First-principles data

According to LAK on r2SCAN geometries, a Zn atom (with a share of the trapped electrons; neighbours O at 1.94 and 1.99 Å; nearest metal Ga at 2.46 Å; 3.83 Å from the defect) at interstitial H (charge -1; as a hydroxyl; nearest metals Zn at 2.7 Å, In at 2.7 Å, Ga at 3.0 Å, Ga at 3.1 Å and In at 3.2 Å) in InGaZnO$_4$ (amorphous, low density, 5.24 g/cm³) (remark: such values missed their lab check; a learned potential made the glass; metals trap two of the electrons, and in HSE06 such forms are almost never as stable as charge +1; includes a lasting rearrangement of the glass) has a zinc-67 quadrupolar coupling C_Q of 42.4 MHz and a quadrupolar asymmetry parameter η$_Q$ of 0.20.